First-principles data

Formula, Space group, System, Theory, Remark, Result
amorphous Al2O3 with 7.2 OH per 100 Å² of surface, -, "reaction [C5HF6O2]* + MoCl5 → Cl* + [C5HF6O2]MoCl4* at a full inhibitor layer of hexafluoroacetylacetone (enol) (bound by Hhfac + OH* → C5HO2F6* + H2O; 2.7 per nm²), cell footprint 1.11 nm²", HSE06-D3(BJ)//r2SCAN+rVV10, "not checked against measurements; from a constrained structure, not a true saddle; one patch of a glass that a learned potential made; the slab has a lower form", E_TS relative to the separated reactants 3.58 eV; ΔE‡ (from the adsorbed state) 4.04 eV
initially bare TiN(100) with 2.8 N per 100 Å² replaced by O, -, simulation cell with a 0.71 nm² cross-section parallel to the surface, r2SCAN+rVV10, -, "⟨q_Bader⟩ before modification, surface Ti sites taking up 1 added O 1.82 e; mean QTAIM (Bader) atomic charge of surface Ti in the modified surface, 1 added O attached 1.79 e; mean d(Ti–N) of intact back bonds, pre-modification, surface Ti receiving 1 added O 2.095 Å; mean Ti–N back-bond length after modification, intact back bonds of surface Ti bonded to 1 added O 2.077 Å"
a-InGaZnO4 model prepared by cooling at 3 K/ps, -, "In atom (bonded to 6 O at 1.99 to 2.52 Å), sample 8, generated by quenching, no defect introduced", DFT-r2SCAN, "such values missed their lab check, which had only other elements; a learned potential made the glass", ¹¹⁵In quadrupolar coupling constant C_Q -365 MHz; η_Q 0.31
F in place of one Al atom 4.2 Å below the Al/Ru-terminated RuAl(110) surface, -, -, RPBE on rescaled rev-vdW-DF2 geometries, the same calculation in rev-vdW-DF2 missed its lab check on pure metals, "substitutional formation energy E_f (μ_F from gaseous HF minus 1/2 H2, μ_Al from bulk solid Al) 6.01 eV"
bare ruthenium(0001), -, "reaction Hf(NMe2)4 → C8H23HfN4* + H* (by C-H scission; Hf(NMe2)4 = tetrakis(dimethylamido)hafnium) at a full inhibitor layer of isopropanol (bound by iPrOH → C3H7O* + ½ H2; 3.8 per nm²), 1.57 nm² surface unit cell, gas-phase pressure of 10 Pa", transition-state theory on r2SCAN+rVV10, "not checked against measurements; an unconfirmed saddle; the inhibitors move aside, over an unknown barrier; with estimated vibrations", "Arrhenius activation energy referenced to the adsorbed state at 250 °C 0.92 eV; log10(A / s⁻¹) for the reaction from the adsorbed state at 250 °C 8.6; log10 of the forward rate constant from the adsorbed state (s⁻¹) at 250 °C -0.3; log k_b (base 10, backward reaction, s⁻¹) at 250 °C 5.0; log10 of the reactive uptake coefficient at 250 °C -14.3"
Ce_Al at the 180° domain wall parallel to (11-20) in hexagonal wurtzite AlN, -, "armchair inversion domain boundary, defect charge state +1, one defect per 107 Å² of wall area, wall kept planar as it moves", PBEsol on r2SCAN+rVV10 geometries, "not checked against measurements; uncorrected for its images' field, which can attract the wall", "ΔE‡ of the domain-wall step through the defect, easier direction 1.456 eV; harder-direction activation barrier for a domain-wall step across the defect 1.457 eV; overall migration barrier of the domain wall past the defect in the easier direction 1.991 eV; overall barrier to wall passage through the defect, higher-barrier direction 2.039 eV"
gas-phase dissociative ionization e⁻ + tBu-dad → (CH3)3CNCHCHNC(CH2)(CH3)2⁺ (rearranged) + H + 2 e⁻, -, "parent molecule: 1,4-di-tert-butyl-1,4-diazabutadiene", B2GP-PLYP-D3(BJ)//ωB97X-D3(BJ), this method's mean absolute error is over its lab check's limit, thermochemical threshold E_th(0 K) 8.79 eV
bare copper(111), -, "reaction C4H9S* + H2O → BuSH + OH* at a full inhibitor layer of butanethiol (bound by BuSH → C4H9S* + ½ H2; 6.1 per nm²), cell footprint 1.48 nm²", rev-vdW-DF2//r2SCAN+rVV10, r2SCAN+rVV10 missed its lab check on layers' densities and losses, "ΔE_rxn (separated reactants → adsorbed products) 0.90 eV; reaction energy to the fully separated products, referenced to the separated reactants 1.65 eV; reaction energy including product desorption, relative to the separated reactants, with the surface annealed 1.42 eV; product desorption energy 0.75 eV"
O dangling bond (backed by one Si) near the interface of SiO2 on Si0.75Ge0.25(001) strained to Si, -, "depth in a-SiO2 = 5.4 Å, relative to interface 1", DFT-HSE06, one site in one model; one charge is only metastable; has a partly filled orbital; this method missed its lab check, defect transition level (0/-1) above E_V of Si0.75Ge0.25 -0.41 eV
bixbyite Y2O3, -, "oxygen-site nitrogen (NO), atoms exchanged with reservoirs of the pure elements", DFT-HSE06, not checked against measurements, defect formation energy E^f for a mid-gap Fermi level 5.38 eV; most stable charge state with the Fermi level at midgap -1 e; defect formation energy of the +3 charge state for E_F at the valence band edge 1.05 eV; defect formation energy of the +2 charge state for E_F at the valence band edge 2.23 eV; defect formation energy of the 0 charge state for E_F at the valence band edge 5.77 eV; defect formation energy of the -1 charge state for E_F at the valence band edge 8.20 eV
cyclo[CH(O)CHCH2CH2CHCH]* → cyclo[CH(O)CHCH2CHCHCH]* + H* on Ir(211), -, -, r2SCAN+rVV10//rev-vdW-DF2, the same calculation in rev-vdW-DF2 missed its lab check, activation barrier relative to the adsorbed reactant 0.16 eV
Mo_Ta defect 3.3 Å beneath the Si-terminated (10-12) surface of TaSi2, -, -, r2SCAN+rVV10 on rescaled rev-vdW-DF2 geometries, the same calculation in rev-vdW-DF2 missed its lab check on pure metals, "substitution energy E_sub (Mo on the Ta site, elemental solid reference states) 0.16 eV; segregation energy E_seg with respect to the same type of site at a depth of 4.2 Å (negative if this site is favoured) -0.04 eV"
amorphous In-Ga-Zn oxide (In:Ga:Zn = 10:1:1), -, hydroxyl's O at interstitial H (charge -1; with two electrons trapped on metals), LAK on r2SCAN geometries, such values missed their lab check; a learned potential made the glass; most sites may ionize in a larger cell; some sites aren't minima in HSE06; most sites include a lasting rearrangement of the glass; most sites are probably less stable than at charge +1, mean magnitude of the ¹⁷O quadrupolar coupling constant C_Q over 17 sites 6.06 MHz; 17-site minimum of the magnitude of C_Q = eQV_zz/h for O-17 5.06 MHz; largest absolute ¹⁷O NQCC (C_Q) of 17 oxygen sites 7.35 MHz; SD (1σ) of abs(C_Q) for ¹⁷O over 17 sites 0.68 MHz; size of the quadrupole coupling C_Q of ¹⁷O (mean over the 4 sites where it's bonded to 2 In) 6.10 MHz; 3-site mean of the magnitude of C_Q = eQV_zz/h for O-17 bound to 2 In and 1 Zn 5.90 MHz
tetragonal intermetallic ScZn12, "I4/mmm, #139", -, rev-vdW-DF2, not checked against measurements, harmonic formation free energy at 200 °C -0.124 eV per atom; harmonic formation free energy at 300 °C -0.122 eV per atom; harmonic formation free energy at 400 °C -0.120 eV per atom
Si, -, "vacancy–gallium complex (VSi–GaSi), charge 0, spin 1/2, about Cs symmetry, nucleus: Si with 4 Si at 2.36 Å, 3.83 Å from the atom with the most spin", DD-PBE0 on HSE06 geometries, -, N↑ − N↓ in the atom's Voronoi cell 0.033 electrons
trigonal intermetallic Ni2Ga3, "P-3m1, #164", -, RPBE, not checked against measurements, "a-axis Drude plasma energy squared 30.9 eV²; (ħω_p,c)² 18.4 eV²"
amorphous In-Zn oxide (In:Zn = 5:1), -, "In atom (bonded to 6 O; 3.60 Å from the defect) at an O vacancy holding one H (charge +1; as H on metal; the missing O was bonded to 3 In and 1 Zn; nearest metals In at 2.0 Å, Zn at 2.5 Å, In at 2.6 Å, In at 2.8 Å and In at 3.0 Å)", LAK on r2SCAN geometries, "such values missed their lab check, which had only other elements; a learned potential made the glass; the sign means little, as η is near 1", ¹¹⁵In quadrupolar coupling constant C_Q -201 MHz
a free-standing (001) film of 3 cation layers cut from polar orthorhombic (Pca21) HfO2, -, "polar axis c, 1×2 cell, with 1 × (O²⁻ added on the positive face and O²⁻ taken off on the negative face) per 52 Å² cell", one-shot HSE06 on r2SCAN+rVV10 orbitals and geometries, not checked against measurements, energy of the parent bulk crystal relative to the bulk monoclinic (P21/c) phase 71.9 meV per cation
free-standing (101) slab of tetragonal (P42/nmc) Hf0.5Zr0.5O2 with 5 cation layers, -, "uncapped, strained +3% along both in-plane axes, Hf and Zr each occupying every other cation plane, face indexed on a 3.6 × 3.6 × 5.2 Å lattice", r2SCAN on r2SCAN+rVV10 geometries, not checked against measurements, total energy of the uncleaved crystal at matching strain relative to that of undeformed monoclinic bulk (space group P21/c) 144.5 meV per cation
Ni_5/ML-MoSe2 (ML = monolayer), -, non-reacted adsorption configuration, DFT-PBEsol, the same calculation in r2SCAN+rVV10 missed its lab check; rests on an intact structure that is metastable against reacting with the surface, energy of the heaped or upright form less the flat-lying form 0.07 eV
gaseous LaCp2(OiPr), -, -, PBE0-D3(BJ), -, "permanent dipole moment 0.95 D; energy of the highest occupied molecular orbital -6.33 eV; calculated HOMO/LUMO gap, ΔE_H-L 5.09 eV; E_ZPVE 691.8 kJ/mol; S°_298 570 J/(mol K); strongest IR band position (harmonic) 781 1/cm"
single substitutional Ru impurity in the surface plane of Ti(0001), -, -, BEEF-vdW on rescaled rev-vdW-DF2 geometries, "the same calculation in rev-vdW-DF2 missed its lab check on pure metals; magnetic, but relaxed without spin", "substitution energy E_sub (Ru on the Ti site, elemental solid reference states) -0.96 eV; segregation energy E_seg with respect to the same type of site at a depth of 4.5 Å (negative if this site is favoured) -0.46 eV"
antiparallel BL ZrSe2 in the AbC AcB → AbC BaC sliding transition, -, "biaxial strain ε = -2%, site order: bottom to top, uppercase = anion", optB86b-vdW, not checked against measurements, lattice constant set equal to that of the correspondingly strained monolayer 3.688 Å; 2D elastic stiffness constant C11 of the monolayer 76.1 N/m; 2D elastic stiffness constant C12 of the monolayer 17.3 N/m
TaAl3, I4/mmm, "slip by [100] on (010), between atomic planes 1.92 Å apart", DFT-r2SCAN, not checked against measurements, "γ_usf with in-plane atomic positions held fixed and relaxation along the plane normal 2354 mJ/m²; fractional slip displacement at the energy maximum, relaxed only along the plane normal 0.5; ideal shear strength (atoms relaxed only normal to the slip plane) 27.35 GPa"
dissociative electron attachment to gas-phase TaOCl3 yielding O⁻ and TaCl3, -, -, ωB97M-V//ωB97X-D3(BJ), not checked against measurements; a ground state's spin is unsure; spin-contaminated, thermochemical threshold E_th(0 K) 6.44 eV
a free-standing (001) film of 6 cation layers cut from polar orthorhombic (Pca21) ZrO2, -, "polar axis c, with 1 H2O taken up on each face per 27 Å² cell, faces named by its polarization as cut", r2SCAN+rVV10, "not checked against measurements; the film left that phase as it relaxed, and what it became depends on the search", ECoN in cation layer 1 (numbered from the positive face of the polarization) 5.8; ECoN in cation layer 2 (numbered from the positive face of the polarization) 6.5; ECoN in cation layer 3 (numbered from the positive face of the polarization) 6.7; ECoN in cation layer 4 (numbered from the positive face of the polarization) 6.7; ECoN in cation layer 5 (numbered from the positive face of the polarization) 6.8; ECoN in cation layer 6 (numbered from the positive face of the polarization) 6.1
N dopant at the O site of amorphous Ga-Zn-O with cation ratio Ga:Zn = 1:1, -, "original O-site coordination: 1 Ga + 3 Zn at 1.83, 1.97, 2.07 and 2.31 Å, respectively", HISS, "a learned potential made the glass; not checked against measurements, and a related check on crystals missed; one site in one model", "O vacancy filling energy relative to ½N2 (q = 0 empty, q = -1 filled, E_F at the CBM, negative if exothermic) -0.84 eV; O vacancy filling energy relative to ½N2 (q = +2 empty, q = -1 filled, E_F at the CBM, negative if exothermic) -3.47 eV"
amorphous InGaZnO_x (In/Ga/Zn molar ratio 3/1/1), -, "In atom (neighbours O at 2.12, 2.13, 2.19, 2.22 and 2.26 Å; nearest metal Ga at 2.98 Å; 2.14 Å from the defect) at an O vacancy (charge +1; the missing O was bonded to 3 In; nearest metals In at 2.1 Å, In at 2.1 Å, In at 2.1 Å, Ga at 3.5 Å and In at 3.8 Å)", DFT-r2SCAN, not checked against measurements; a learned potential made the glass; this method's Ga and In couplings were 30 to 70% too small in two measured radicals; the isotropic part lacks core polarization; this form is never the stable one in HSE06, isotropic part of the ¹¹⁵In hyperfine tensor 744 MHz; ¹¹⁵In hyperfine interaction along the principal axis of weakest coupling 714 MHz; ¹¹⁵In HFCC (intermediate-magnitude principal component) 717 MHz; ¹¹⁵In HFCC (largest-magnitude principal component) 802 MHz
beta-Si3N4, "P6_3/m, #176", "phosphorus–phosphorus complex (PSi–PSi), charge 0, Cs symmetry, local vibrational mode: the 3rd highest of 4, in a phonon gap", PBEsol at r2SCAN's lattice, "its lab check passed, but had no case like this", harmonic vibrational wavenumber 807 1/cm
gas-phase reaction La(iPr-amd)3 + H2O → La(OH)(iPr-amd)2 + HiPr-amd, -, "iPr-amd: N,N'-diisopropylacetamidinato", PBE0-D3(BJ), not checked against measurements; the saddle lies below the separated products; the reactants first form a complex; the barrier from the reactants' complex may be much higher, "one-step activation enthalpy at 298 K relative to the separated reactants -63.8 kJ/mol; activation entropy at 298 K and 1 bar for a single step, relative to separated reactants -173 J/(mol K)"
4H-SiC, -, "vacancy–germanium complex (VC–GeSi), 4H polytype, charge +1, spin 1/2, on the hexagonal site of Si and the quasi-cubic site of C, about Cs symmetry, nucleus: Si with 3 C at 1.84 to 1.89 Å, 3.27 Å from the atom with the most spin", DD-PBE0 on HSE06 geometries, -, N↑ − N↓ in the atom's Voronoi cell 0.125 electrons
bare Rh(111), -, "reacted H2O2 (split into O (on Rh) and H2O (on Rh)), coverage 1.01 per nm²", r2SCAN on r2SCAN+rVV10 geometries, other products may be lower, work function of the adsorbate-covered surface 4.76 eV